clean molybdenum (110) surface, reaction C5H9O* → C4H9* + CO* at a full inhibitor layer of pivalic acid (bound by tBuCOOH → C5H9O* + O* + ½ H2; 2.6 per nm²), 1.54 nm² cell by r²SCAN+rVV10 => C-C distance at the transition state (a bond that the reaction breaks) 2.36 Å, lower bound on the transition state's imaginary frequency 149 cm-1, zero-point correction to the activation barrier -0.13 eV